Computed values

Sr2AlTaO6 in I4/m | HSE06 | theoretical band gap 5.27 eV
GaHf2Zn3 in Pmm2, no. 25 | BLYP | average volume per atom 17.3 A^3/atom
9R-BaO3Si, -3% [1-100] uniaxial strain | PET-MAD-S 1.6 (machine-learned potential) | E_strain 8.287 meV atom⁻¹ | uniaxial stress σ (positive in tension) -7.602 GPa
YScAlN3 in P3m1, +0.8% uniaxial strain along [1-100] | r²SCAN | average transverse strain -0.212 %
BeHgS3Zn in Imm2, no. 44, +1.5% biaxial (100) strain at constant perpendicular cell length | PBEsol | min. optical phonon freq. at Γ (imag. as negative) 39.47 1/cm
Al3In2P4Sb in Cm, no. 8 | r²SCAN | theoretical band gap 1.45 eV
CaO6Pd2Ra in P3m1, no. 156 | r²SCAN | enthalpy of formation -1.53 eV atom⁻¹
CsGaSe2 in C2, no. 5 | LDA (remark: doubtful) | enthalpy of formation -1.01 eV atom⁻¹